We ran r2SCAN on Al5P3Se3 (space group Pmm2, orthorhombic) (600 K) and found that its frequency ω at which the normalized cumulative κL of 100 nm grains reaches 50% is 90 cm-1 and its frequency ω at which the normalized cumulative κL of 100 nm grains reaches 90% is 197 cm-1. We ran r2SCAN on YCu3O2(SeO3)2Cl (space group Pmmn, orthorhombic) (300 K) and found that its frequency ω at which the normalized cumulative κL of 100 nm grains reaches 50% is 133 cm-1 and its frequency ω at which the normalized cumulative κL of 100 nm grains reaches 90% is 368 cm-1. We ran r2SCAN+rVV10 on Ba2AuSe (space group Pmmn) (at 300 K) and found that its frequency ω at which the normalized cumulative κL of 100 nm grains reaches 50% is 43 cm-1 and its frequency ω at which the normalized cumulative κL of 100 nm grains reaches 90% is 72 cm-1. We ran r2SCAN+rVV10 on Sn2TeSe3 (space group Pm) (at 300 K) and found that its frequency ω at which the normalized cumulative κL of 100 nm grains reaches 50% is 55 cm-1 and its frequency ω at which the normalized cumulative κL of 100 nm grains reaches 90% is 99 cm-1.